Relaxed structures from a DFT study of interstitial H near the interface of amorphous SiO2 on β-Ga2O3(010)

They can include metastable forms and reference structures, such as a clean host or a free molecule. Learned potentials proposed many of the starting structures, and made any amorphous part.

A periodic cell (Ga128HO352Si80, charge +1), relaxed in HSE06:
561
Lattice="9.5114 11.2917 0 -14.9839 11.2917 0 0 0 24.9266" pbc="T T T"
O 1.233 3.127 0.127
O -1.52 14.423 0.126
O -3.49 5.139 0.337
O -6.256 16.445 0.343
O -2.298 2.736 0.437
Ga -5.515 5.101 0.524
Ga -2.479 6.751 0.485
O -4.618 10.517 0.537
O 7.604 10.493 0.499
O -5.059 14.031 0.466
Ga -8.311 16.337 0.476
Ga -5.195 18.021 0.457
Ga 0.21 4.557 0.579
Ga -2.526 15.847 0.598
Ga 1.374 12.202 0.683
O -9.848 15.413 0.676
O 4.59 7.023 0.757
O -7.656 7.064 0.794
O -3.846 8.085 0.785
O 4.017 9.61 0.805
O -8.285 9.673 0.816
O -8.899 12.667 0.848
O 3.385 12.655 0.83
O 2.505 15.499 0.776
O -6.573 19.357 0.764
O 1.115 6.111 0.893
Ga -10.838 12.046 0.904
O -1.614 17.414 0.875
O -11.666 8.843 0.976
O 0.484 8.784 0.974
Ga -6.661 10.364 1.014
Ga 5.588 10.402 0.992
Ga -14.391 11.227 1.011
Ga -2.158 11.239 1.02
O -12.752 11.974 1.036
O -0.522 11.975 1.025
Ga 2.865 6.445 1.208
Ga 0.151 17.691 1.22
O -4.228 18.12 2.032
O -1.515 6.814 2.058
O -0.711 4.131 2.174
Ga 0.396 7.462 2.218
Ga 2.923 9.564 2.225
O -2.24 9.81 2.198
O -3.455 15.433 2.19
O -8.167 17.111 2.215
Ga -2.321 18.769 2.191
O -4.966 21.089 2.181
O 0.016 1.179 2.321
O -5.311 5.898 2.274
O 6.347 8.93 2.347
Ga -9.308 9.508 2.272
O -2.733 12.487 2.323
Ga -10.548 15.134 2.305
Ga 1.726 15.124 2.304
Ga -2.492 3.416 2.396
Ga -6.573 7.207 2.404
Ga 5.648 7.221 2.372
O -5.915 8.941 2.361
O -10.44 10.927 2.439
O 1.797 10.963 2.36
Ga -7.885 12.822 2.445
Ga 4.364 12.84 2.411
O -11.193 13.411 2.357
O 1.05 13.42 2.373
O -7.164 14.511 2.381
O 5.108 14.525 2.378
Ga -5.235 14.709 2.404
O 3.173 5.162 2.487
O -9.813 7.706 2.509
O 2.431 7.739 2.494
Ga -3.976 9.093 2.499
O -6.634 11.479 2.526
O 5.63 11.495 2.509
Ga -13.103 13.06 2.502
Ga -0.843 13.065 2.487
O 0.422 16.425 2.508
Ga -6.711 20.371 2.476
Ga 0.283 4.314 3.745
O -2.997 4.827 3.736
Ga -2.37 6.574 3.712
Ga -1.086 9.944 3.716
O -5.756 16.132 3.701
Ga -5.089 17.865 3.686
Ga -3.826 21.226 3.713
Ga -1.014 0.892 3.79
O -2.214 2.269 3.828
Ga -5.003 4.574 3.764
O 0.876 6.064 3.831
O 0.025 8.506 3.789
O 3.967 9.647 3.836
Ga -3.748 12.191 3.794
O -4.967 13.56 3.834
Ga -2.453 15.6 3.755
Ga -7.75 15.857 3.753
O -1.861 17.349 3.844
O -6.375 19.173 3.835
O -2.701 19.798 3.771
O 1.545 2.983 3.856
O -7.517 6.935 3.925
O 4.729 6.943 3.909
O -3.641 7.897 3.86
O -8.283 9.638 3.869
Ga 5.785 10.218 3.942
O -4.427 10.447 3.873
O 7.83 10.438 3.855
O -12.695 11.688 3.901
O -0.456 11.695 3.897
Ga 1.576 11.977 3.893
O 3.39 12.609 3.929
O -1.202 14.268 3.858
O -9.579 15.269 3.865
O 2.683 15.29 3.886
Ga 2.872 6.347 4.004
Ga -6.459 10.215 3.968
Ga -10.674 11.959 3.979
O -8.868 12.595 3.957
Ga 0.138 17.612 4.015
O -0.041 1.088 5.345
O -0.686 4.047 5.285
O -5.229 5.704 5.342
O -1.456 6.727 5.301
O -2.051 9.718 5.305
O -2.782 12.386 5.35
O -7.227 14.484 5.34
O 5.029 14.487 5.344
O -3.437 15.341 5.289
O -7.984 16.987 5.32
O -4.192 18.019 5.283
Ga -2.364 18.636 5.345
O -4.789 21.002 5.295
Ga -2.52 3.445 5.358
O 3.163 5.117 5.439
Ga -6.467 7.05 5.44
Ga 5.776 7.056 5.424
Ga 0.369 7.356 5.354
O -9.893 7.623 5.412
O 2.353 7.634 5.403
O -5.896 8.838 5.378
O 6.354 8.839 5.359
Ga -3.886 9.102 5.396
Ga -9.263 9.378 5.394
Ga 2.982 9.396 5.357
O -10.503 10.73 5.45
O 1.746 10.746 5.401
Ga 4.404 12.743 5.447
Ga -13.199 12.999 5.372
Ga -0.946 12.998 5.36
O -11.22 13.278 5.385
O 1.034 13.277 5.381
Ga -5.26 14.724 5.367
Ga -10.586 15.044 5.416
Ga 1.672 15.038 5.422
Ga -6.629 20.39 5.376
O -6.648 11.357 5.475
O 5.606 11.359 5.453
Ga -7.847 12.74 5.473
O 0.428 16.399 5.456
O -2.268 2.198 6.811
O 1.548 2.873 6.843
Ga 0.329 4.239 6.805
O -3.015 4.724 6.81
Ga -2.463 6.498 6.834
O -3.661 7.887 6.841
O -5.011 13.483 6.818
O -1.192 14.165 6.837
Ga -2.412 15.527 6.805
O -5.76 16.015 6.797
Ga -5.202 17.788 6.815
O -6.402 19.176 6.823
Ga -1.045 0.85 6.864
Ga -5.016 4.487 6.862
O 0.907 5.993 6.88
O 0.119 8.471 6.906
O -8.286 9.547 6.94
O 3.959 9.549 6.912
Ga -1.055 9.869 6.858
Ga -6.435 10.117 6.935
Ga 5.808 10.121 6.914
O -4.409 10.391 6.883
O 7.838 10.391 6.868
O -12.688 11.64 6.9
O -0.439 11.645 6.895
Ga 1.537 11.901 6.933
Ga -3.779 12.141 6.868
O 3.353 12.49 6.931
Ga -7.757 15.78 6.854
O -1.834 17.28 6.883
O -2.619 19.758 6.893
Ga -3.794 21.155 6.851
Ga 2.921 6.263 6.977
O -7.463 6.85 6.964
O 4.786 6.849 6.95
Ga -10.715 11.892 6.985
O -8.901 12.485 6.953
O -9.604 15.197 6.964
O 2.647 15.203 6.975
Ga 0.184 17.547 6.986
Ga -2.499 3.321 8.32
O -0.67 3.948 8.306
Ga -13.199 12.96 8.31
Ga -0.95 12.964 8.301
O -7.239 14.363 8.319
O 5.01 14.367 8.32
Ga -5.236 14.607 8.326
O -3.41 15.237 8.308
Ga -6.649 20.363 8.336
O -0.015 0.975 8.382
O -5.144 5.671 8.381
O -1.491 6.626 8.394
Ga 0.357 7.227 8.433
O -9.904 7.571 8.419
O 2.349 7.575 8.413
O -5.917 8.806 8.403
O 6.327 8.808 8.386
Ga -3.906 9.07 8.353
O -2.054 9.623 8.389
O -6.68 11.323 8.435
O 5.565 11.324 8.418
O -2.749 12.267 8.384
O -7.882 16.962 8.369
O -4.232 17.916 8.374
Ga -2.385 18.516 8.425
O -4.795 20.912 8.379
O 3.157 5.063 8.459
Ga -6.421 6.992 8.505
Ga 5.827 6.994 8.492
Ga -9.295 9.33 8.475
Ga 2.951 9.34 8.451
O -10.521 10.705 8.52
O 1.732 10.72 8.487
Ga -7.934 12.654 8.505
Ga 4.313 12.658 8.487
O -11.223 13.254 8.48
O 1.024 13.264 8.471
O 0.415 16.355 8.469
Ga -10.538 15.047 8.603
Ga 1.711 15.052 8.608
O -2.924 4.555 9.745
O -5.66 15.847 9.74
O -6.468 19.083 9.749
O -2.147 2.088 9.826
O 1.434 2.746 9.818
Ga 0.282 4.165 9.841
O -3.725 7.79 9.766
O -4.882 13.376 9.829
O -1.304 14.036 9.815
Ga -2.458 15.452 9.843
Ga -4.878 4.354 9.874
O 0.901 5.88 9.913
Ga -2.533 6.375 9.892
Ga -1.08 9.69 9.95
Ga -6.448 10.128 9.873
Ga 5.793 10.131 9.858
O -4.431 10.346 9.865
O 7.812 10.348 9.852
Ga -3.711 12.019 9.937
Ga 8.53 12.02 9.935
Ga -7.609 15.643 9.868
O -1.845 17.171 9.919
Ga -5.271 17.67 9.874
Ga -3.826 20.979 9.943
Ga 2.894 6.272 9.969
O -7.463 6.866 9.993
O 4.79 6.863 9.983
O -0.065 8.208 10.023
O -8.3 9.586 9.989
O 3.942 9.589 9.972
O -12.721 11.461 9.976
O -0.465 11.463 9.972
Ga -10.784 11.931 10.029
Ga 1.464 11.955 9.988
O -8.969 12.476 10.024
O 3.281 12.482 10.01
Ga 0.153 17.561 9.976
O -2.813 19.496 10.013
O -9.451 15.392 10.057
O 2.791 15.397 10.066
O -7.112 14.369 11.214
O 5.131 14.372 11.216
Ga -2.515 3.178 11.299
O 3.497 5.035 11.33
O -9.873 7.543 11.316
O 2.385 7.541 11.315
Ga -4.116 8.734 11.31
Ga -13.23 12.913 11.272
Ga -0.973 12.912 11.268
Ga -5.247 14.462 11.304
O 0.756 16.332 11.34
Ga -6.859 20.026 11.293
O -0.645 3.809 11.423
Ga -6.939 5.734 11.365
O -5.01 5.701 11.391
O -2.347 9.572 11.391
O -11.393 13.144 11.424
O 0.863 13.152 11.411
O -3.383 15.097 11.426
Ga -9.669 17.019 11.351
O -7.737 16.99 11.377
O -5.092 20.864 11.385
O -5.932 9.158 11.512
O 6.312 9.161 11.497
O -6.826 11.405 11.495
O 5.414 11.408 11.482
O 0.05 0.805 11.593
Ga 0.592 7.152 11.647
Ga -9.178 9.187 11.588
Ga 3.07 9.193 11.576
O -2.679 12.099 11.59
Ga -7.992 12.84 11.568
Ga 4.246 12.843 11.562
Ga -2.156 18.433 11.639
O -2.397 6.147 11.696
O -5.124 17.458 11.677
O -10.636 10.374 11.795
O 1.617 10.371 11.803
Ga -11.541 14.789 12.196
Ga 0.712 14.789 12.198
O 1.635 3.146 12.548
Si -3.831 6.224 12.478
Si -2.255 10.758 12.493
O -1.097 14.435 12.547
Si -6.557 17.521 12.461
Si -4.998 22.045 12.492
Si -6.684 10.168 12.583
Si 5.562 10.171 12.57
O -0.042 8.496 12.713
O -2.789 19.784 12.697
Si 0.295 4.122 12.774
O 0.6 5.668 12.752
O -4.11 7.753 12.834
Si -2.439 15.408 12.776
O -2.138 16.955 12.755
O -6.851 19.046 12.819
O -2.426 2.316 12.897
O -12.964 11.057 12.857
O -0.711 11.065 12.855
O -5.16 13.598 12.902
O 4.16 9.549 12.972
O -8.09 9.551 12.982
Si -11.714 9.94 12.968
Si 0.542 9.948 12.975
O -9.073 12.851 12.987
O 3.175 12.852 12.99
O 5.1 6.247 13.106
O -7.164 6.256 13.12
O -3.21 10.436 13.708
O -10.392 15.042 13.731
O 1.864 15.047 13.732
O -5.948 21.721 13.71
O -3.748 5.28 13.777
O -5.809 10.649 13.824
O 6.439 10.655 13.809
O -6.456 16.575 13.758
O -0.389 3.475 14.078
O -3.122 14.758 14.079
Si -9.243 13.844 14.195
Si 2.998 13.838 14.204
Si -1.72 2.567 14.305
Si -4.454 13.852 14.309
Si -10.434 16.69 14.313
Si 1.814 16.69 14.33
O -11.2 9.986 14.498
O 1.043 10.011 14.51
O -7.898 14.591 14.57
O 4.345 14.571 14.598
Si -4.456 10.878 14.663
Si 7.786 10.883 14.656
O 3.004 5.557 14.789
O 0.269 16.83 14.817
O -1.439 1.131 15.017
Si -3.955 4.262 15.002
O -4.178 12.418 15.028
Si -6.681 15.563 14.984
O -2.651 3.4 15.319
O -5.387 14.692 15.317
O -9.876 13.102 15.454
O 2.336 13.105 15.452
O -6.714 5.468 15.578
O 1.286 7.522 15.572
O -9.46 16.747 15.569
O -1.449 18.792 15.596
Si -11.008 9.118 15.846
Si 1.231 9.134 15.851
O 7.67 9.95 15.95
Si 2.32 6.354 16.041
O -4.558 9.935 15.951
Si -0.411 17.626 16.072
O -4.305 5.008 16.381
O -7.038 16.317 16.357
O -7.949 18.728 16.399
O -5.186 7.426 16.455
O -7.078 9.24 16.534
O -9.599 9.565 16.491
O 2.637 9.572 16.509
O 5.161 9.261 16.584
Si -8.347 17.202 16.643
Si -5.608 5.901 16.672
O -8.666 7.115 16.742
O 3.576 7.123 16.728
Si -5.517 8.954 16.798
Si 6.725 8.956 16.795
O -12.124 9.49 16.958
O 0.108 9.484 16.963
O -11.857 12.788 17.049
Si -10.334 13.306 16.972
Si 1.895 13.303 16.978
O 1.607 5.297 17.07
O 0.372 12.787 17.068
O -1.106 16.577 17.12
Si -8.441 8.669 17.151
Si 3.792 8.672 17.169
O -10.261 14.866 17.401
O 1.978 14.861 17.416
O -9.397 12.486 18.003
O 2.843 12.47 17.986
O -6.131 5.599 18.177
O -8.86 16.907 18.155
O 0.811 1.876 18.275
O -1.928 13.183 18.323
O -1.713 2.135 18.372
O 6.967 9.102 18.366
O -5.333 9.158 18.369
Si -12.653 12.692 18.446
O -4.449 13.435 18.393
O -3.466 10.972 18.488
O 8.791 10.961 18.452
Si -0.409 12.692 18.476
O -7.003 13.343 18.527
O 5.25 13.277 18.53
Si 1.061 5.501 18.603
Si -12.272 9.69 18.558
Si -0.052 9.684 18.563
O -0.544 5.399 18.719
Si 2.55 15.626 18.74
Si -9.702 15.652 18.715
Si -1.628 16.774 18.666
O 3.68 8.643 18.789
O -8.54 8.664 18.772
O -3.237 16.694 18.779
Si -0.508 1.212 18.896
O 1.569 6.983 18.938
Si -3.247 12.514 18.933
O -1.203 8.662 19.018
O -12.702 11.182 18.957
O -0.487 11.173 18.959
O -1.116 18.261 18.988
O -3.914 19.967 19.019
Si -2.975 2.664 19.221
Si 3.789 13.027 19.177
Si -8.453 13.072 19.182
Si -5.704 13.983 19.236
O -2.855 4.267 19.329
O -10.922 9.46 19.414
O 1.298 9.458 19.423
Si -4.422 9.99 19.37
Si 7.848 9.982 19.353
O -5.567 15.583 19.36
O -11.895 13.64 19.509
O 0.371 13.621 19.532
Si -9.876 8.245 19.594
Si 2.33 8.233 19.594
O 3.361 14.534 19.614
O -8.915 14.567 19.623
O 1.587 4.464 19.743
O -10.9 16.133 19.678
O 1.376 16.095 19.735
Si -1.696 5.264 19.85
O -1.111 15.74 19.809
Si -4.41 16.579 19.886
O -2.426 6.659 20.119
O -5.143 17.979 20.128
Si 2.969 3.795 20.228
Si -2.147 8.228 20.234
O -3.563 8.958 20.231
Si -4.852 19.544 20.242
O -6.261 20.285 20.249
Si 0.267 15.044 20.306
O -5.331 10.846 20.39
O 6.926 10.848 20.352
O 3.713 12.012 20.418
O -8.507 12.064 20.434
O -0.558 1.17 20.533
O -3.317 12.474 20.569
O 6.562 13.413 20.747
O -5.71 13.419 20.755
O 2.623 7.845 21.117
O -9.557 7.901 21.122
Si 7.467 12.146 21.181
Si -4.804 12.157 21.208
O -0.995 4.834 21.265
O -3.747 16.169 21.324
O -1.454 8.626 21.635
O -4.147 19.948 21.638
Si 3.011 11.682 21.843
O 1.498 12.23 21.838
O -10.715 12.297 21.844
O -11.798 14.766 21.811
Si -9.2 11.729 21.854
O 0.49 14.704 21.872
O 3.217 10.115 22.166
O -8.995 10.172 22.192
Si -9.357 8.636 22.533
Si 2.846 8.589 22.526
Si -1.127 4.212 22.732
O 7.386 11.887 22.724
Si -11.561 13.391 22.678
O -0.219 2.875 22.828
O -4.921 11.913 22.752
Si 0.699 13.311 22.771
Si -3.901 15.513 22.771
O -2.703 3.825 22.943
O -2.991 14.188 22.856
O 3.808 12.516 22.971
O -8.446 12.572 23.003
O -13.016 12.778 23.016
O -0.827 12.76 22.973
O -5.481 15.112 22.957
O 4.073 7.735 23.211
O -8.152 7.78 23.244
Si -1.884 8.731 23.17
Si -4.598 20.036 23.169
O 1.525 8.437 23.445
O -10.7 8.518 23.424
O -3.428 9.318 23.368
O -6.143 20.605 23.361
O -1.912 7.286 23.832
O -4.608 18.587 23.82
Si 0.773 2.129 23.862
O -0.858 9.72 23.927
Si -1.97 13.423 23.855
O -8.68 17.475 23.994
O -3.587 21.028 23.95
O -0.822 5.019 24.099
O -5.872 6.283 24.057
O -10.878 13.668 24.136
Si -6.948 7.443 24.235
Si 5.286 7.4 24.188
O 6.253 8.742 24.248
O 1.341 13.5 24.208
O -3.648 16.294 24.173
O -6.022 8.825 24.322
Si -3.225 3.74 24.442
O -10.747 10.884 24.448
Si 4.284 12.88 24.422
O 4.77 14.456 24.394
O -0.13 0.894 24.514
Si 0.697 9.441 24.465
Si -11.53 9.495 24.453
O 1.542 10.774 24.482
O -2.884 12.197 24.52
Ga -4.774 12.261 24.483
Ga 7.47 12.254 24.454
Si -7.95 12.869 24.463
O -7.499 14.466 24.453
Si -5.968 15.045 24.469
Si -4.439 9.118 24.581
H -10.484 14.499 24.551
Si -7.175 20.381 24.553
O -6.645 11.958 24.814
O 5.61 11.963 24.77
